Calculated properties

K2Ca2BiAs in P4mm was studied in GGA-PBEsol, where its elastic constant C33 equals 33.05 GPa, its elastic constant C44 equals 6.43 GPa, its Poisson's ratio (Hill average) equals 0.284, its longitudinal speed of sound in a polycrystal equals 3.148 km/s, its transverse speed of sound in a polycrystal equals 1.729 km/s and its elastic Debye temperature equals 173.8 K. Within r²SCAN, KLiCdS2 in P3m1 is found to have an energy of formation of -1.24 eV/atom. In2AlAs2N in Imm2 was studied in GGA-PBEsol (remark: without LO-TO splitting), where its top optical phonon equals 416 cm-1. Within MACE-MPA-0 (machine-learned potential), Zn3Pt6CoNi2 in C2/m is found to have a bulk modulus of 197 GPa.